Calculated properties

Compound  Space group  Functional  Mean Bader basin volume (Mg) [Å³]  Mean Bader basin volume (Pd) [Å³]  Mean Bader basin volume (B) [Å³]
Pd<sub>6</sub>Mg<sub>2</sub>B  P4/mmm  r²SCAN  5.8  19.1  5.9